single aluminum adatom on a bare ZrN(100) surface by r2SCAN+rVV10 (remark: this method missed its lab check on metal adatoms; the program warned about an electronic state) → adsorption energy from the free atom (negative if bound) -3.523 eV